formula & space group & method & result \\
\hline
monoclinic Ba3Zn2Bi2Sb2 & C2/m & r2SCAN+rVV10 & elastic constant (C44) 28.2 GPa; elastic constant (C55) 23.6 GPa; elastic constant (C66) 19.1 GPa; elastic constant (C15) 7.0 GPa; elastic constant (C25) 3.1 GPa; elastic constant (C35) 1.6 GPa \\
orthorhombic Ti4Fe3Ni & Pmmm & DFT (r2SCAN) & elastic constant (C44) 90.9 GPa; elastic constant (C55) 70.4 GPa; elastic constant (C66) 68.8 GPa \\
Ni2FeGeO6 & P1 & r2SCAN+U & elastic constant (C11) 358 GPa; elastic constant (C12) 166 GPa; elastic constant (C13) 143 GPa; elastic constant (C22) 344 GPa; elastic constant (C23) 139 GPa; elastic constant (C33) 332 GPa \\
tetragonal CaBiSe2F & P4/nmm & r2SCAN+rVV10 & elastic constant (C11) 114 GPa; elastic constant (C12) 47.6 GPa; elastic constant (C13) 33.7 GPa; elastic constant (C33) 74.1 GPa; elastic constant (C44) 9.4 GPa; elastic constant (C66) 59.6 GPa \\